Computed values

According to RPBE//rev-vdW-DF2, bond cleavage in TaBr$_3$* yielding TaBr$_2$* + Br* on ε-TaN(10-11) terminated by N atoms (remark: this method puts whole depositions too far uphill) has a reaction energy (each species adsorbed separately) of -0.67 eV.
At the rev-vdW-DF2 level, the reaction C2H2* → 2 CH* on Al-terminated θ-CuAl2(001) (remark: not checked against measurements) shows a reaction energy (each species adsorbed separately) of -0.80 eV.
According to r2SCAN+rVV10//rev-vdW-DF2, the reaction CH3CH* → CH2CH* + H* on Rh(111) (remark: not checked against measurements; the slab's lower magnetic state isn't used) has a reaction energy (each species adsorbed separately) of -0.17 eV.
According to optB88-vdW//rev-vdW-DF2, the reaction CH* → C* + H* on Al/Sc-terminated Al3Sc(111) precovered with 13.8 Al per nm² (1.16 nm² surface supercell) (remark: not checked against measurements) has a reaction energy (each species adsorbed separately) of 0.68 eV.
At the optB88-vdW//r2SCAN+rVV10 level, the reaction Ru(EtCp)(dmpd) → C14H19Ru* + H* (by C-H scission; Ru(EtCp)(dmpd) = (2,4-dimethylpentadienyl)(ethylcyclopentadienyl)ruthenium) on Cu$_2$O(100) with bridging OH at an areal density of 5.6/nm², standing in for copper's native oxide (1.43 nm² surface unit cell) (remark: not checked against measurements) shows a reaction energy (from the separated reactants to the adsorbed products) of 0.03 eV.
At the optB88-vdW//rev-vdW-DF2 level, the reaction Ti(CH3CH(CH3)O)(NH)* → Ti(CH3CH(CH3)OH)N* on N/Ti-terminated TiN(100) (remark: this method puts whole depositions too far uphill) shows a reaction energy (each species adsorbed separately) of 2.04 eV.
According to rev-vdW-DF2//r2SCAN+rVV10, the etch step *CuF + *F → CuF2(g) (the Cu is an adatom, and takes F from the terrace) on (111) surface of copper carrying 4.6 F per nm² on the terrace (surface unit cell of 0.88 nm²) (remark: not checked against measurements) has a reaction energy (to the adsorbed products, before desorption) of -0.48 eV.
At the r2SCAN+rVV10 level, the reaction O-H* + MoO2Cl2 → O-MoO2Cl* + HCl at a full inhibitor layer of trimethoxy(propyl)silane (bound by Si(nPr)(OMe)3 + H* → SiC5H13O2* + CH4O; 2.3 per nm²) on hydroxylated m-ZrO$_2$(-111) surface (4.5 bridging OH/nm²) (1.33 nm² surface unit cell) (remark: not checked against measurements; other bonds change too) shows a reaction energy (from the separated reactants to the adsorbed products) of 0.53 eV and a reaction energy (from the separated reactants to the separated products) of -0.16 eV.